First-principles data

With r2SCAN meta-GGA, we obtain for a Ga atom (bonded to 5 O; to 4 O without the defect; 3.45 Å from the defect) at interstitial H (charge -1; as H on metal; nearest metals Ga at 1.6 Å, In at 2.1 Å, In at 2.6 Å, In at 3.2 Å and In at 3.5 Å) in amorphous In-Ga oxide (In:Ga = 2:1) (remark: such values missed their lab check; a learned potential made the glass; usually not the lowest form at this charge) a ⁷¹Ga quadrupole coupling constant (C_Q) of -8.7 MHz and a η_Q of 0.86.